First-principles data

r2SCAN ΔSCF on r2SCAN+rVV10 geometries run on Mo(110) surface with a 1/2 ML (2×1) oxygen overlayer in threefold sites, C atom (bonded to 3 H and O; C-O 1.40 Å; one of 2 alike) of intact adsorbed Hf(OMe)4, adsorbate coverage of 0.89 per nm² (remark: its lab check passed, but had no case like this; the hole is probably overscreened in this small cell) finished: core-level C 1s binding energy (from the Fermi level, calibrated to one measured line) = 286.43 eV
PBEsol ΔSCF on r2SCAN+rVV10 geometries run on amorphous Al2O3 surface at a coverage of 7.2 OH per nm², C atom (in C6H19AlN3; bonded to 3 H and N; C-N 1.45 Å; one of 4 alike) of reacted Al(NMe2)3 (turned into C6H19AlN3 (with H from the slab, on Al and O)), adsorbate coverage of 0.90 per nm² (remark: its lab check passed, but had no case like this; one small patch, and a learned potential made the glass; the surface is metastable, as it has a lower form; other products may be lower) finished: core-level C 1s binding energy (from the vacuum level of the adsorbate-free surface, calibrated to one measured line) = 291.11 eV
r2SCAN ΔSCF on r2SCAN+rVV10 geometries run on bare RuAl(110) surface, C atom (bonded to H and 2 C, and to Ru of the surface; one of 2 alike) of intact adsorbed pyrrole, adsorbate coverage of 1.00 per nm² (remark: its lab check passed, but had no case like this) finished: core-level C 1s binding energy (from the Fermi level, calibrated to one measured line) = 284.10 eV
PBEsol ΔSCF on r2SCAN+rVV10 geometries run on (101) face of alpha-cristobalite SiO2 carrying 4.9 hydroxyls per square nanometre as single silanols, C atom (in C2H5Al; bonded to 2 H and Al) of the adsorbed product of the step O-AlMe2* + H → O-AlMe(CH2)* + H2 (earlier: AlMe3 monomer binds at O-H and loses Me as CH4), adsorbate coverage of 0.61 per nm² (remark: its lab check passed, but had no case like this; the product may have lower forms; less sure, as electrons probably drifted into a level that the hole pulls down; about the mean of a spin-split line) finished: core-level C 1s binding energy (from the vacuum level of the adsorbate-free surface, calibrated to one measured line) = 290.02 eV
RPBE ΔSCF on r2SCAN+rVV10 geometries run on (2×2)-O/Ru(0001) (0.25 ML, hcp hollow), C atom (bonded to 3 H and Pt, and to Ru of the surface) of intact adsorbed Pt(MeCp)Me3, adsorbate coverage of 0.99 per nm² (remark: its lab check passed, but had no case like this; partly dissociated, with a bond stretched by over 18%) finished: core-level C 1s binding energy (from the Fermi level, calibrated to one measured line) = 283.75 eV
PBEsol ΔSCF on r2SCAN+rVV10 geometries run on H–Si(100)(2×1) with one Si–H bond per dimer atom, C atom (in C4H9O; bonded to 2 H, O and C) of reacted butanal (turned into C4H9O (with H from the slab, on Si)), adsorbate coverage of 0.85 per nm² (remark: other products may be lower) finished: core-level C 1s binding energy (from the vacuum level of the adsorbate-free surface, calibrated to one measured line) = 290.66 eV
r2SCAN ΔSCF on r2SCAN+rVV10 geometries run on amorphous HfO2 surface at a coverage of 6.7 OH per nm², C atom (bonded to 3 H and N; one of 6 alike) of intact adsorbed ZrCp(NMe2)3, adsorbate coverage of 0.84 per nm² (remark: its lab check passed, but had no case like this; one small patch, and a learned potential made the glass; a bond of the surface opens) finished: core-level C 1s binding energy (from the vacuum level of the adsorbate-free surface, calibrated to one measured line) = 290.04 eV
RPBE ΔSCF on r2SCAN+rVV10 geometries run on bare Ir(111) surface, C atom (bonded to 3 H and N; one of 6 alike) of intact adsorbed SiH(NMe2)3, adsorbate coverage of 0.98 per nm² (remark: its lab check passed, but had no case like this; at best metastable, as a reacted form is lower) finished: core-level C 1s binding energy (from the Fermi level, calibrated to one measured line) = 285.25 eV
RPBE ΔSCF on r2SCAN+rVV10 geometries run on gaseous bis(1-dimethylamino-2-methyl-2-propoxo)tin (Sn(dmamp)2), C atom (bonded to O and 3 C; one of 2 alike), molecule in vacuo finished: core-level C 1s binding energy (from the vacuum level, calibrated to one measured line) = 291.05 eV, core-level C 1s binding-energy shift (relative to C bonded to 4 H in gaseous CH4) = 0.21 eV
PBEsol ΔSCF on r2SCAN+rVV10 geometries run on bare W(110) surface, C atom (in CH3; bonded to 3 H, and to 3 W of the surface) of reacted Pt(MeCp)Me3 (split into C8H13Pt (on W) and CH3 (on W)), adsorbate coverage of 0.88 per nm² (remark: its lab check passed, but had no case like this; other products may be lower) finished: core-level C 1s binding energy (from the Fermi level, calibrated to one measured line) = 284.25 eV
RPBE ΔSCF on r2SCAN+rVV10 geometries run on bare CoSi2(111), ending in a Si-Co-Si trilayer, C atom (in C2H5Al; bonded to 3 H and C) of reacted AlEt3 (split into C2H5Al (on Co and Si) and 2 × C2H5 (on Si)), coverage 0.91 per nm² (remark: its lab check passed, but had no case like this; other products may be lower) finished: core-level C 1s binding energy (from the Fermi level, calibrated to one measured line) = 284.40 eV
PBEsol ΔSCF on HSE06 geometries run on HfO2 on Si(001) with an interfacial SiO2 layer, added C atom (bonded to 3 H at 1.08 to 1.09 Å and 1 Si at 1.86 Å; 0.3 Å into the amorphous SiO2 from the Si/SiO2 interface at the channel's upper face) at a Si dangling bond (backed by two Si and one O) with added CH3 (charge 0; 0.2 Å into the amorphous SiO2 from the Si/SiO2 interface at the channel's upper face) in a stack (remark: atoms' shifts narrowly missed their lab check; one small model of the interface) finished: core-level C 1s binding energy (from the valence band maximum of Si, calibrated to one measured line) = 283.45 eV
HSE06 ΔSCF on r2SCAN+rVV10 geometries run on hydroxylated bixbyite Y2O3(111), with 3.1 bridging OH per nm², C atom (in C6H6N; bonded to H and 2 C; C-C 1.38 to 1.40 Å; one of 2 alike) of the adsorbed product of the step OH* + aniline → NHPh* + H2O, coverage 0.52 per nm² (remark: its lab check passed, but had no case like this; the product may have lower forms) finished: core-level C 1s binding energy (from the vacuum level of the adsorbate-free surface, calibrated to one measured line) = 289.06 eV
HSE06 ΔSCF on r2SCAN+rVV10 geometries run on β-Si3N4(0001) with 6.0 NH2 and 6.0 NH per nm², C atom (in C3H7Cl2Si; bonded to 2 H and 2 C) of the adsorbed product of the step N-H* + Si(nPr)Cl3 → N-Si(nPr)Cl2* + HCl, coverage 0.67 per nm² (remark: its lab check passed, but had no case like this; the product may have lower forms) finished: core-level C 1s binding energy (from the vacuum level of the adsorbate-free surface, calibrated to one measured line) = 289.12 eV
r2SCAN ΔSCF on r2SCAN+rVV10 geometries run on bare MgO(100) surface, C atom (bonded to 3 H and N; one of 8 alike) of intact adsorbed Ti(NMe2)4, adsorbate coverage of 0.71 per nm² (remark: its lab check passed, but had no case like this) finished: core-level C 1s binding energy (from the vacuum level of the adsorbate-free surface, calibrated to one measured line) = 290.12 eV
r2SCAN ΔSCF on r2SCAN+rVV10 geometries run on gaseous bis(1-dimethylamino-2-methyl-2-propoxo)nickel (Ni(dmamp)2), C atom (bonded to 3 H and C; one of 4 alike), molecule in vacuo (remark: its lab check passed, but lacked some of these elements) finished: core-level C 1s binding energy (from the vacuum level, calibrated to one measured line) = 289.75 eV, core-level C 1s binding-energy shift (relative to C bonded to 4 H in gaseous CH4) = -1.09 eV, initial-state part of the C 1s shift (relative to C bonded to 4 H in gaseous CH4) = -0.14 eV, final-state (screening) part of the C 1s shift (relative to C bonded to 4 H in gaseous CH4) = -0.95 eV
r2SCAN ΔSCF on r2SCAN+rVV10 geometries run on Si0.5Ge0.5(100)-2×1 with 1 ML of H (one on every dimer atom), C atom (in C4H10Al; bonded to 2 H, C and Al; one of 2 alike) of reacted AlEt3 (split into C4H10Al (on Ge) and C2H5 (on Si)), adsorbate coverage of 0.82 per nm² (remark: its lab check passed, but had no case like this; one random arrangement of the alloy; other products may be lower) finished: core-level C 1s binding energy (from the vacuum level of the adsorbate-free surface, calibrated to one measured line) = 288.42 eV
r2SCAN ΔSCF on r2SCAN+rVV10 geometries run on bare NiAl(110) surface, C atom (bonded to 3 H and N) of intact adsorbed MeNH2, adsorbate coverage of 1.08 per nm² (remark: its lab check passed, but had no case like this) finished: core-level C 1s binding energy (from the Fermi level, calibrated to one measured line) = 286.28 eV